First-principles data

- In2GaP3 (I-4m2), pressure: 1 GPa: DFT-HSE06 computed band gap 1.71 eV
- CdH4O2Br2 (C2/m), lattice fixed to that of MgH4O2Br2: DFT-HSE06 computed band gap 4.71 eV